Task: estimate the HSE06 ΔSCF on r2SCAN+rVV10 geometries result for an I atom (in I3Ti; bonded to Ti, and to Zr of the surface) of reacted TiI4 (split into I3Ti (on O and Zr) and I (on Zr)) on bare monoclinic ZrO2(-111) (coverage 0.75 per nm²) (remark: not checked against measurements; other products may be lower).
Answer: core-level I 3d5/2 binding-energy shift (relative to I bonded to Ti in gaseous titanium tetraiodide) -1.56 eV

Task: estimate the HSE06 ΔSCF on r2SCAN+rVV10 geometries result for an I atom (in HfI3; bonded to Hf; accepting an H bond from O; one of 3 alike) of the adsorbed product of the step O-H* + HfI4 → O-HfI3* + HI on hydroxylated α-Al₂O₃(0001) (15.3 bridging OH/nm²) (coverage 0.73 per nm²) (remark: not checked against measurements; the product may have lower forms).
Answer: core-level I 3d5/2 binding-energy shift (relative to I bonded to Hf in gaseous HfI4) -2.97 eV

Q: What does PBEsol ΔSCF on r2SCAN+rVV10 geometries give for an I atom (bonded to 2 Hf of the surface) of reacted TiI4 (split into I3Ti (on Hf and O) and I (on Hf)) on bare, unpassivated (1̄11) surface of the monoclinic polymorph of HfO₂ (coverage 0.76 per nm²) (remark: not checked against measurements; other products may be lower)?
A: The core-level I 3d5/2 binding-energy shift (relative to I bonded to Ti in gaseous titanium tetraiodide) is -2.04 eV.

Q: What does r2SCAN ΔSCF on r2SCAN+rVV10 geometries give for an I atom (bonded to Ti, and to 3 Ir of the surface) of intact adsorbed TiI4 on bare Ir(111) (coverage 0.98 per nm²) (remark: not checked against measurements; partly dissociated, with a bond stretched by over 18%; at best metastable, as a reacted form is lower)?
A: The core-level I 3d5/2 binding-energy shift (relative to I bonded to Ti in gaseous titanium tetraiodide, after adding the adsorbate-free surface's work function) is -0.75 eV, the initial-state part of the I 3d5/2 shift (relative to I bonded to Ti in gaseous titanium tetraiodide, after adding the adsorbate-free surface's work function) is 1.86 eV and the final-state (screening) part of the I 3d5/2 shift (relative to I bonded to Ti in gaseous titanium tetraiodide, after adding the adsorbate-free surface's work function) is -2.61 eV.

Task: estimate the HSE06 ΔSCF on r2SCAN+rVV10 geometries result for an I atom (bonded to 2 Zn of the surface) of reacted SiH2I2 (split into H2ISi (on O and Zn) and I (on Zn)) on wurtzite (B4) ZnO with a bare (101̄0) surface (coverage 0.75 per nm²) (remark: not checked against measurements; other products may be lower).
Answer: core-level I 3d5/2 binding-energy shift (relative to I bonded to Si in gaseous SiH2I2) -1.69 eV